First-principles data

DFT (PBEsol) gives the (010) surface of MgCdHgTe3 (Imm2) (4.6 Å film) a theoretical band gap of 1.6 eV.
revPBE predicts that the (001) surface of FeB-type HfSi (Pnma) (7.9 Å film) has a theoretical band gap of 0.0 eV.